{"formula": "tetragonal NbSi4C5", "sg": "I-4m2, no. 119", "xc": "r²SCAN", "volume [Å^3/atom]": 11.1}
{"formula": "orthorhombic La2WN4", "sg": "Fddd, no. 70", "xc": "vdW-DF2", "volume [Å^3/atom]": 18.4}
{"formula": "LaGaOS2", "sg": "Pca21", "xc": "SevenNet-l3i5 (machine-learned potential)", "volume [Å^3/atom]": 20.6}
{"formula": "trigonal VWSi2C4", "sg": "P3m1, no. 156", "xc": "PET-OMAD-S (machine-learned potential)", "volume [Å^3/atom]": 11.1}
{"formula": "orthorhombic Li2InCl3", "sg": "Immm, no. 71", "xc": "r2SCAN+SOC", "volume [Å^3/atom]": 22.3}
{"formula": "orthorhombic PbCd4Se5", "sg": "Imm2, no. 44", "xc": "PET-MAD-S 1.6+D3(BJ) (machine-learned potential)", "volume [Å^3/atom]": 30.3}
{"formula": "triclinic AuAsSe4", "sg": "P-1, no. 2", "xc": "r2SCAN+D3(BJ)", "volume [Å^3/atom]": 29.2}
{"formula": "Mg2VI6", "sg": "P-31m", "xc": "PET-OMat-S+D3(BJ) (machine-learned potential)", "volume [Å^3/atom]": 32.4}
{"formula": "tetragonal CaMg2Cu4", "sg": "I4/mmm, no. 139", "xc": "r²SCAN", "volume [Å^3/atom]": 16.8}
{"formula": "orthorhombic Ta3TiCo2", "sg": "Fmm2, no. 42", "xc": "vdW-DF3-opt2", "volume [Å^3/atom]": 15.0}
{"formula": "rhombohedral CaAgTeCl", "sg": "R-3m, no. 166", "xc": "HSE06+D3", "volume [Å^3/atom]": 26.3}
{"formula": "trigonal CdAs2", "sg": "P-3m1, no. 164", "xc": "PBEsol", "volume [Å^3/atom]": 21.3}
{"formula": "tetragonal CaCu3Si", "sg": "I4mm, no. 107", "xc": "HSE06", "volume [Å^3/atom]": 16.8}
{"formula": "Mg5Cu3", "sg": "Cmmm", "xc": "HISS", "volume [Å^3/atom]": 17.3}
{"formula": "rhombohedral ScAl3N4", "sg": "R3m, no. 160", "case": "biaxially strained by +1.5% in the (0001) plane", "xc": "r2SCAN+D3(BJ)-ATM", "volume [Å^3/atom]": 11.6}
{"formula": "HfZrPtSe6", "sg": "P3m1", "xc": "LDA", "volume [Å^3/atom]": 22.1}
{"formula": "Pb2SeTe", "sg": "P4/nmm", "xc": "r2SCAN+rVV10", "volume [Å^3/atom]": 31.7}
{"formula": "LaMnSi", "sg": "P4/nmm", "xc": "r²SCAN", "remark": "doubtful: it relaxed to a cell whose proportions differ from the given one's by over 8%", "volume [Å^3/atom]": 22.3}
{"formula": "tetragonal Ca4SnTe5", "sg": "I4/mmm, no. 139", "xc": "MACE-MPA-0 (machine-learned potential)", "volume [Å^3/atom]": 32.9}
{"formula": "rhombohedral Cd5S2Se3", "sg": "R3m, no. 160", "case": "biaxially strained by -0.5% in the (0001) plane", "xc": "vdW-DF2", "volume [Å^3/atom]": 30.3}
{"formula": "monoclinic Hf2ZrTe3H6", "sg": "Cm, no. 8", "xc": "PET-OMAD-S (machine-learned potential)", "volume [Å^3/atom]": 13.4}
{"formula": "trigonal CsTiO6Cl", "sg": "P312, no. 149", "case": "biaxially strained by -1.2% in the (0001) plane", "xc": "PBEsol", "volume [Å^3/atom]": 15.0}
{"formula": "orthorhombic CsKAu2F8", "sg": "Imm2, no. 44", "xc": "SG4", "volume [Å^3/atom]": 18.6}
{"formula": "BiAsSe3", "sg": "R3m", "case": "at 1 GPa", "xc": "sX-LDA", "volume [Å^3/atom]": 24.0}